Simulation summary

gaseous BBr3, name: boron tribromide; binary-encounter-Bethe (BEB) theory on G0W0 levels//ωB97X-D3(BJ) (remark: this method missed its lab check); maximum total electron ionization cross section σ_max: 14.2 Å²
gaseous AlH3(NEtMe2), name: (ethyldimethylamine)trihydridoaluminium (DMEAA); binary-encounter-Bethe (BEB) theory on Hartree-Fock orbitals with an ωB97M-V threshold (remark: this method missed its lab check); maximum total electron ionization cross section σ_max: 16.9 Å²